First-principles data

| crystal | symmetry | case | theory | surface energy γ [J m-2] |
|---|---|---|---|---|
| Cu2In | Cmcm, No. 63 | (001) face, 8.5 Å film | r²SCAN+D4 | 1.2 |
| Y2PdAuAl4 | Amm2, No. 38 | (010) face, 10.9 Å film | DFT-r2SCAN | 1.5 |